Simulation summary

formula	symmetry	functional	result	observed
Nb$_3$N	C2/m, #12	DFT (r2SCAN)	mass density 8.11 g/cm^3; energy relative to competing phases 72 meV atom⁻¹; atomization energy per atom 6.74 eV per atom; total density of states (TDOS) at E$_F$ 0.53 per eV per atom	-
Au2Al3Si5	P21/m	DFT (r2SCAN)	mass density 5.34 g/cm^3; energy relative to competing phases 62 meV atom⁻¹; atomization energy per atom 4.26 eV per atom; total density of states (TDOS) at E$_F$ 0.14 per eV per atom	-
TiZrGe$_2$N$_5$	P2/c, #13	DFT (r2SCAN)	mass density 5.63 g/cm^3; energy relative to competing phases 81 meV atom⁻¹; atomization energy per atom 5.59 eV per atom; total density of states (TDOS) at E$_F$ 0.13 per eV per atom	-
Cu$_3$TiSi$_3$	Amm2, #38	DFT (r2SCAN)	mass density 6.03 g/cm^3; energy relative to competing phases 24 meV atom⁻¹; atomization energy per atom 4.59 eV per atom; total density of states (TDOS) at E$_F$ 0.23 per eV per atom	-
Ru$_7$La$_3$	R$\bar{3}$m, #166	DFT (r2SCAN)	mass density 10.02 g/cm^3; energy relative to competing phases 92 meV atom⁻¹; atomization energy per atom 5.64 eV per atom; total density of states (TDOS) at E$_F$ 1.11 per eV per atom	-
CrNaTe$_2$	P6$_3$/mmc, #194	DFT (r2SCAN)	mass density 5.12 g/cm^3; energy relative to competing phases 20 meV atom⁻¹; atomization energy per atom 3.02 eV per atom	-
MoTa$_2$N$_5$	P2/c, #13	DFT (r2SCAN)	mass density 8.73 g/cm^3; energy relative to competing phases 80 meV atom⁻¹; atomization energy per atom 6.62 eV per atom	-
Co$_5$Si$_3$	P6$_3$/mcm, #193	DFT (r2SCAN)	mass density 7.20 g/cm^3; energy relative to competing phases 47 meV atom⁻¹; atomization energy per atom 5.02 eV per atom; total density of states (TDOS) at E$_F$ 0.59 per eV per atom	-
HfSb	P2$_1$3, #198	DFT (PBEsol)	mass density 11.59 g/cm^3; energy relative to competing phases -111 meV atom⁻¹; total density of states (TDOS) at E$_F$ 0.41 per eV per atom	-
NbTi$_2$Zr	P$\bar{3}$m1, #164	DFT (r2SCAN)	mass density 6.06 g/cm^3; energy relative to competing phases 36 meV atom⁻¹; atomization energy per atom 5.34 eV per atom; total density of states (TDOS) at E$_F$ 0.98 per eV per atom	-
PtZr$_4$Si$_4$	C2/m, #12	DFT (r2SCAN)	mass density 7.19 g/cm^3; energy relative to competing phases 10 meV atom⁻¹; atomization energy per atom 6.29 eV per atom; total density of states (TDOS) at E$_F$ 0.53 per eV per atom	-
La5YGe4	P1	DFT (r2SCAN)	mass density 5.98 g/cm^3; energy relative to competing phases 41 meV atom⁻¹; atomization energy per atom 4.81 eV per atom; total density of states (TDOS) at E$_F$ 0.19 per eV per atom	-
Ta2SiO7	P21	r2SCAN+rVV10	mass density 6.32 g/cm^3; energy relative to competing phases 24 meV atom⁻¹; atomization energy per atom 7.23 eV per atom	-
B$_2$O$_3$	Pbcn, #60	DFT (r2SCAN)	mass density 3.09 g/cm^3; energy relative to competing phases 23 meV atom⁻¹; atomization energy per atom 6.70 eV per atom	B2O3 (amorphous): density = 1.84 g/cm³ (commercial glass, from specific gravity); B2O3 (phase not stated): cohesive energy = 3145.7 kJ/mol, or 6.5206 eV per atom (298.15 K, enthalpy of atomisation at 298 K)
ZnSeBr$_4$	I$\bar{4}$, #82	DFT (r2SCAN)	mass density 4.23 g/cm^3; energy relative to competing phases 86 meV atom⁻¹; atomization energy per atom 2.06 eV per atom	-
ErH2(BH4)	P-3, trigonal	r2SCAN+rVV10	mass density 4.64 g/cm^3; energy relative to competing phases 54 meV atom⁻¹	-
MoMg$_2$O$_5$	P$\bar{1}$, #2	DFT (r2SCAN)	mass density 4.12 g/cm^3; energy relative to competing phases 95 meV atom⁻¹; atomization energy per atom 5.42 eV per atom	-
PdHf2O6	P21/c	DFT (r2SCAN)	mass density 9.09 g/cm^3; energy relative to competing phases 42 meV atom⁻¹; atomization energy per atom 6.41 eV per atom	-
Nb2V5O10	P-1	DFT (r2SCAN)	mass density 5.25 g/cm^3; energy relative to competing phases 92 meV atom⁻¹; atomization energy per atom 6.32 eV per atom	-
AgScSb$_2$	P4/nmm, #129	r2SCAN+rVV10	mass density 7.33 g/cm^3; atomization energy per atom 3.76 eV per atom; total density of states (TDOS) at E$_F$ 0.292 per eV per atom	-
SnMnZn$_2$O$_6$	P$\bar{3}$1c, #163	r2SCAN+U+rVV10	mass density 6.29 g/cm^3; energy relative to competing phases 36 meV atom⁻¹	-
LiMgGaAlPbBi	Pm	DFT (r2SCAN)	mass density 6.12 g/cm^3; energy relative to competing phases 82 meV atom⁻¹; atomization energy per atom 2.66 eV per atom; total density of states (TDOS) at E$_F$ 0.21 per eV per atom	-
brizziite (NaSbO$_3$)	-	LAK	mass density 4.93 g/cm^3	density = 4.8 g/cm³ (powder, commercial grade, about 95% pure)
CoGeMoSe$_6$	P6$_3$mc, #186	r2SCAN+rVV10	mass density 6.21 g/cm^3; energy relative to competing phases 157 meV atom⁻¹; atomization energy per atom 3.79 eV per atom; total density of states (TDOS) at E$_F$ 0.14 per eV per atom	-